crystal & space group & functional & remark & ΔH_mix relative to Cs2LiInCl6 (P-3m1) and K2LiInCl6 (P-3m1) [meV/atom] \\
\hline
CsKLiInCl6 & P3m1, no. 156 & PBEsol & doubtful: the cell and its end members may not have kept one structure & 1.170 \\